Simulation summary

zinc-blende GeSi [F-43m], Fe on Si's site
functional: r2SCAN meta-GGA
nearest-neighbour distance d<sub>NN</sub> of Fe (neighbour: Ge), charge 0: 2.39 Å
displacement of Fe from the lattice site in charge state 0: 0.07 Å